* W(001)/orthorhombic Hf0.5Zr0.5O2/W(001) stack with 6.0 extra O atoms per nm², O atom (bonded to 2 Zr at 2.06 to 2.49 Å and 2 Hf at 2.16 to 2.23 Å; 2.3 Å from the defect's centre; 4.3 Å into the orthorhombic Hf0.5Zr0.5O2 from the electrode's outer plane that the polarization points towards) at an O vacancy (2.1 Å into the orthorhombic Hf0.5Zr0.5O2 from the electrode's outer plane that the polarization points towards) in a stack: PBEsol ΔSCF on r2SCAN geometries (remark: atoms' shifts narrowly missed their lab check; one small model of the interface; the stack has a lower, rebuilt form) O 1s binding energy shift with respect to the same atom without the defect 0.48 eV, O 1s core-level shift in the initial-state approximation, with respect to the same atom in the absence of the defect 0.60 eV, O 1s chemical shift due to final-state effects, relative to the same atom in the defect-free system -0.12 eV
* NH-terminated TiN(111) (1 ML of NH on the sites of the next N layer), C atom (in C5H5Mg; bonded to H, 2 C and Mg; one of 5 alike) of the adsorbed product of the step N-H* + MgCp2 → N-Mg(C5H5)* + CpH, coverage 1.08 per nm²: r2SCAN ΔSCF on r2SCAN+rVV10 geometries (remark: not checked against measurements; an idealized termination; the product may have lower forms; the hole is probably overscreened in this small cell) core-level C 1s binding-energy shift (relative to C bonded to H, 2 C and Mg in gaseous MgCp2, after adding the adsorbate-free surface's work function) -2.41 eV, final-state (screening) part of the C 1s shift (relative to C bonded to H, 2 C and Mg in gaseous MgCp2, after adding the adsorbate-free surface's work function) -1.35 eV
* Hf0.5Zr0.5O2:Lu (Pca2₁, 6.25% cation-site substitution, 1.56% of O sites vacant for charge balance), (001) film at -2% biaxial strain, one quasi-random Hf15Zr15Lu2O63 cell, uniform polarization reversal through the tetragonal structure: r2SCAN+rVV10 mean anion travel with respect to the cation sublattice 0.563 Å, mean effective charge of an anion over its switching displacement -2.03 e
* the gas-phase oxidative addition PtCl2(CO) + H2S → PtH(SH)Cl2(CO): PBE0-D3(BJ)//ωB97X-D3(BJ) (remark: the same calculation in ωB97M-V missed its lab check on activation energies; the saddle lies below the product) activation enthalpy at 298 K relative to the separated reactants on the singlet surface -28.8 kJ mol⁻¹
* amorphous In-Ga-Zn oxide (In:Ga:Zn = 1:1:2), O atom (bonded to 1 In and 2 Zn; to 2 In and 2 Zn without the defect; 3.66 Å from the defect) at an O vacancy (charge +2; the missing O was bonded to 2 In and 2 Zn; nearest metals Zn at 2.3 Å, In at 2.3 Å, In at 2.4 Å, Zn at 2.9 Å and Zn at 3.2 Å): r²SCAN (remark: such values missed their lab check; a learned potential made the glass; includes a lasting rearrangement of the glass) ¹⁷O quadrupole coupling constant (C_Q) -2.87 MHz, asymmetry parameter of the nuclear quadrupole interaction 0.79
* reaction AlH3(N(CH3)3)* → AlH2(N(CH3)3)* + H* on Ru(0001) precovered with 3.1 Me-amd per nm², 1.59 nm² cell, Me-amd: N,N'-dimethylacetamidinate: rev-vdW-DF2 length of the breaking Al-H bond in the transition state 2.61 Å, absolute value of the transition-state imaginary frequency, frozen slab 420 cm⁻¹, total net Bader charge of the adsorbed species in the TS geometry 0.79 e, ZPE correction to the forward barrier -0.06 eV
* aqueous complexation reaction [Ga(H2O)6]³⁺ + C9H6NO⁻ = [Ga(C9H6NO)(H2O)4]²⁺ + 2 H2O, ligand, in any protonation state: 8-hydroxyquinolinate: ωB97M-V/SMD//B3LYP-D4 with 12 explicit outer waters (remark: this method missed its lab check; the method's mean absolute error on like measurements is 2.5 log units) log10 of the association constant at 25 °C 14.4, standard Gibbs free energy of reaction at 25 °C -82.1 kJ mol⁻¹
* gaseous Pt(C2H4)(CO)3, name: tricarbonyl(ethylene)platinum: binary-encounter-Bethe (BEB) theory on G0W0 levels//ωB97X-D3(BJ) (remark: not checked against measurements) σ_ion (total, electron impact, 10 eV) 0.551 Å², σ_ion (total, electron impact, 12 eV) 1.56 Å², σ_ion (total, electron impact, 15 eV) 3.38 Å², σ_ion (total, electron impact, 20 eV) 7.45 Å², σ_ion (total, electron impact, 30 eV) 14.1 Å², σ_ion (total, electron impact, 50 eV) 19.8 Å²
* isolated W adatom on Ag(111) under 1.5% biaxial tensile strain: GGA-PBEsol (remark: not checked against measurements) hopping barrier along the easiest diffusion direction 0.030 eV
* inward diffusion of H at the Mo(111) surface, the most weakly bound atom of an adsorbed layer of 9.7 H atoms/nm² (5 per cell), with the others left on the surface, from its most stable site up to 2.15 Å deep to that 2.15 to 4.3 Å deep, no tunneling: BEEF-vdW + harmonic transition-state theory on rescaled rev-vdW-DF2 geometries and vibrations (remark: not checked against measurements) decadic logarithm of the 200 °C rate coefficient in s⁻¹ 11.5, decadic logarithm of the 300 °C rate coefficient in s⁻¹ 11.9, decadic logarithm of the 400 °C rate coefficient in s⁻¹ 12.1
* aqueous oxidation of the Si-Si bond of SiF3-SiF3 (a cluster model of silicon) by peracetic acid, 3 further explicit waters, etchant at 1 mol/L, multistep oxidation: ωB97M-V/SMD//B3LYP-D4 (remark: this method missed its lab check; the change with temperature is unreliable) Δ‡G at 80 °C (greatest increase from the reactants or any preceding local minimum, counting those off the path) 18.1 kJ mol⁻¹, log10 of the reaction rate per bond in 1/s from the Eyring equation at 80 °C with 1 M etchant 10.2
* Ge (space group Fd-3m), Pt substituting for Ge at the 90° Shockley partial, Burgers vector 1/6⟨112⟩, line along ⟨110⟩, glide plane (111), core structure: glide set, with the double-period reconstruction, one defect per 16.1 Å of line: HSE06 on r2SCAN geometries (remark: the same calculation in r2SCAN missed its lab check in Si; an electronic state is unsure) segregation energy to the dislocation with EF at VBM + 0.04 eV, sign chosen so that positive means attraction 0.94 eV, segregation energy to the dislocation with EF at VBM + 0.61 eV, sign chosen so that positive means attraction 1.42 eV